First-principles data

Crystal & Space group & Case & Functional & Remark & Result \\
\hline
NiIr & R-3m & on the lattice of NiCu & PBE & - & mean density of states in a window of roughly ±0.2 eV centred on E_F 1.282 states/eV per atom; ⟨v_F⟩ 3.824 10⁵ m/s; highest spin moment of any atom 0.000 Bohr magnetons \\
NbW6 & Fmmm & - & LAK & doubtful: the k-mesh, or the interpolation on it, may be too coarse & mean density of states in a window of roughly ±0.2 eV centred on E_F 0.347 states/eV per atom \\
Zr4CoAu & I422 & - & PW91 & - & mean density of states in a window of roughly ±0.2 eV centred on E_F 1.300 states/eV per atom \\
TaP & P-6m2 & in the MoP lattice & LDA & - & mean density of states in a window of roughly ±0.2 eV centred on E_F 0.160 states/eV per atom; ⟨v_F⟩ 4.529 10⁵ m/s \\